First-principles data

Crystal & Case & Functional & Remark & Solution energy (taking up hexagonal Nd2O3 and giving off rutile TiO2) [eV per Nd] & Change on doping in the vacuum-level step (face near the dopants minus far face) [eV] \\
\hline
substrate-free ultrathin film of anatase-type TiO$_{2}$ (parent space group I41/amd, (101) orientation, 6 cation layers) & 2×1 cell, bare faces, 2 neodymium in place of titanium and 1 oxygen vacancy per 39 Å² cell, dopants in the first cation layer from the surface & r2SCAN on r2SCAN+rVV10 geometries & not checked against measurements & 0.482 & -1.76 \\